DFT results

## elemental silicon, substitutional B impurity paired with a substitutional Bi impurity, charge 0, C3v symmetry, local vibrational mode: the only one, 2-fold degenerate
RPBE at r2SCAN's lattice results
harmonic vibrational frequency (64-site supercell, single k-point): 661 cm^-1

## α-cristobalite SiO2(101) with a single-silanol density of 4.9 nm⁻², band of the skeletal bend at C bonded to three C and N (mixed with the skeletal bend at Mo bonded to three N and O; rock of CH3 bonded to C; the 3rd highest in wavenumber of 3 such; 4 modes per cell) at the reacting site after the step O-H* + Mo(NtBu)2(NMe2)2 → O-Mo(NtBu)2(NMe2)* + HNMe2, computational cell 1.6 nm² in area
rev-vdW-DF2 results
remark: such values missed their lab check in r2SCAN+rVV10; the product may have lower forms; less sure, as it couples to atoms that were held
harmonic freq. (intensity-weighted avg.): 363 cm^-1